Calculated properties

Formula  Symmetry  Method  Remark  Result
tetragonal RbNaSe  #129  PBEsol  -  elastic constant C13 16.09 GPa; elastic constant C33 33.21 GPa; elastic constant C44 10.13 GPa; Poisson's ratio (Hill average) 0.274; longitudinal speed of sound in a polycrystal 3.259 km/s; transverse speed of sound in a polycrystal 1.819 km/s
tetragonal ZrNb₂Mo  #123  PBEsol  -  elastic constant C13 114.4 GPa; elastic constant C33 213.6 GPa; elastic constant C44 45.34 GPa; Poisson's ratio (Hill average) 0.357; longitudinal speed of sound in a polycrystal 5.164 km/s; transverse speed of sound in a polycrystal 2.436 km/s
trigonal MgZn₂F₆  #162  PBEsol  -  elastic constant C13 76.46 GPa; elastic constant C33 116.1 GPa; elastic constant C44 53.77 GPa; Poisson's ratio (Hill average) 0.317; longitudinal speed of sound in a polycrystal 5.890 km/s; transverse speed of sound in a polycrystal 3.048 km/s
CaMgAu2  R-3m  PBEsol  -  elastic constant C13 34.77 GPa; elastic constant C33 34.29 GPa; elastic constant C44 27.34 GPa; Poisson's ratio (Hill average) 0.284; longitudinal speed of sound in a polycrystal 2.923 km/s; transverse speed of sound in a polycrystal 1.606 km/s
trigonal CsPbInCl₆  #149  PBEsol  -  elastic constant C13 9.45 GPa; elastic constant C33 11.84 GPa; elastic constant C44 5.54 GPa; Poisson's ratio (Hill average) 0.365
trigonal Li₂SrSe₂  #164  PBEsol  -  elastic constant C13 23.76 GPa; elastic constant C33 77.72 GPa; elastic constant C44 29.80 GPa; Poisson's ratio (Hill average) 0.219; longitudinal speed of sound in a polycrystal 4.447 km/s; transverse speed of sound in a polycrystal 2.667 km/s
MnFe4Ni5  P4/m  PBEsol  -  elastic constant C13 140.2 GPa; elastic constant C33 328.8 GPa; elastic constant C44 144.6 GPa; largest spin moment on one atom 2.512 μB; Poisson's ratio (Hill average) 0.266; longitudinal speed of sound in a polycrystal 5.958 km/s
tetragonal MgZr₂Pt  #99  PBEsol  -  elastic constant C13 79.21 GPa; elastic constant C33 107.3 GPa; elastic constant C44 69.83 GPa; Poisson's ratio (Hill average) 0.289; longitudinal speed of sound in a polycrystal 4.387 km/s; transverse speed of sound in a polycrystal 2.388 km/s
rhombohedral Ga₂Al₅Sb₇  #160  PBEsol  -  elastic constant C13 28.05 GPa; elastic constant C33 103.7 GPa; elastic constant C44 26.27 GPa; Poisson's ratio (Hill average) 0.265; Vickers hardness (empirical estimate) 4.479 GPa
tetragonal Ta₂WMn  #123  r²SCAN  -  elastic constant C13 166.9 GPa; elastic constant C33 417.3 GPa; elastic constant C44 80.03 GPa; Poisson's ratio (Hill average) 0.338; longitudinal speed of sound in a polycrystal 4.845 km/s; transverse speed of sound in a polycrystal 2.399 km/s
tetragonal Mn₂Co₃Ni₃  #99  PBEsol  doubtful  elastic constant C13 156.0 GPa; elastic constant C33 313.0 GPa; elastic constant C44 173.9 GPa; largest spin moment on one atom 2.838 μB; Poisson's ratio (Hill average) 0.246
trigonal IrCo₄Ag₃  #156  PBEsol  -  elastic constant C13 109.0 GPa; elastic constant C33 291.1 GPa; elastic constant C44 38.06 GPa; largest spin moment on one atom 1.743 μB; Poisson's ratio (Hill average) 0.346; longitudinal speed of sound in a polycrystal 4.835 km/s